1. polar orthorhombic (Pca21) ZrO2 with Pb on 6.25% of the cation sites and compensating vacancies on 3.12% of the O sites, stress-free, one quasi-random Zr30Pb2O62 cell, single domain, axis 1 the long one and 3 along the polarization as counted from fluorite: r²SCAN+rVV10 (remark: not checked against measurements) piezoelectric coefficient d33 -2.1 pm/V, piezoelectric coefficient d31 -2.8 pm/V, piezoelectric coefficient d32 -4.6 pm/V, piezoelectric coefficient d15 -3.1 pm/V, piezoelectric coefficient d24 8.0 pm/V, effective piezoelectric coefficient d33,f of a clamped film along c -4.41 pm/V
2. dissociative electron attachment to gas-phase AsHBr yielding AsH⁻ + Br: B2GP-PLYP-D3(BJ)//ωB97X-D3(BJ) (remark: not checked against measurements) thermochemical threshold at 0 K 1.60 eV
3. the gas-phase reaction GaMe2(OEt) → GaMe2(OH) + C2H4: r²SCAN-D4//PBE0-D3(BJ) (remark: not checked against measurements) reaction enthalpy ΔH_r at T = 298 K 60.4 kJ/mol
4. bilayer of H-WSTe (Te-W-S from the bottom) on WSe2 in AbA BcB stacking, stacking order: bottom → top, anions: uppercase, in-plane lattices: strained to match: HSE06 on r²SCAN+rVV10 geometries (remark: not checked against measurements) calculated energy gap 1.11 eV
5. cyclo[C(CH(CH3)2)CHCHC(CH3)(O)CHCH](ads) + O(ads) → cyclo[C(CH(CH3)2)CHCC(CH3)(O)CHCH](ads) + OH(ads) on Ru(10-15): RPBE//rev-vdW-DF2 (remark: not checked against measurements) reaction energy with each species adsorbed separately 0.60 eV
6. α-cristobalite SiO2(101) slab with single (Q3) silanols at a coverage of 4.9 nm⁻², Hf atom (in C11H13Hf; bonded to 11 C, and to O of the surface) of the adsorbed product of the step O-H* + HfCp2Me2 → O-Hf(C5H5)2Me* + CH4, coverage 0.61 × 10¹⁴ cm⁻²: PBEsol ΔSCF on r²SCAN+rVV10 geometries (remark: not checked against measurements; the product may have lower forms; less sure for a transition metal in a compound) core-level Hf 4f7/2 binding-energy shift (relative to Hf bonded to 12 C in gaseous HfCp2Me2) 0.47 eV
7. NTi (space group Fm-3m, No. 225), solute Zn atoms, element-rich limits at μ_i = μ_i(pure element) or where a vacancy formation energy reaches zero, other compounds neglected: RPBE on r²SCAN geometries (remark: the same calculation in r2SCAN missed its lab check) equilibrium activation energy for diffusion by the N vacancy mechanism, relative to its most stable site (Ti-rich limit) 3.92 eV, equilibrium activation energy for diffusion by the N vacancy mechanism, relative to its most stable site (N-rich limit) 9.21 eV
8. a-SiO_x with x = 1.5 (simulation cell: Si44O66), one H2 molecule, most stable site in a single supercell, center 3.05 Å from the nearest unperturbed host atom, shortest guest–host distance d(H–O) = 2.89 Å, static: r²SCAN+rVV10 (remark: the glass is a bond-switching model) net Bader charge on the molecule 0.00 e, internuclear distance of the molecule's bond 0.747 angstrom, maximum atomic displacement of the glass 0.03 angstrom, glass strain energy 0.00 eV